Simulation summary

wurtzite GaN [P63mc], Ag on Ga's site, charge 0, spin 1, about Cs symmetry, nucleus: Ag with 4 N at 2.13 to 2.18 Å, part of the defect, 2.18 Å from the atom with the most spin by DD-PBE0 on HSE06 geometries (remark: transition-metal guests' couplings missed their lab check; the orbital term is left out, and may be large) -> ¹⁰⁷Ag dipolar hyperfine coupling T (A$_∥$ = a$_{iso}$ + 2T) -6.16 MHz